First-principles data

We ran GFN1-xTB (tight binding) on trigonal Mo2S3Se (P3m1, trigonal) (uniaxially strained by +1.5% along [1-100]) (remark: doubtful: it relaxed to a cell whose proportions differ from the given one's by over 8%; without LO-TO splitting) and found that its highest zone-center phonon is 395 cm⁻¹.